Computed values

BeCd4Te5 (I-4), at 2 GPa | r2SCAN+D3(BJ) | volume: 30 Å3/atom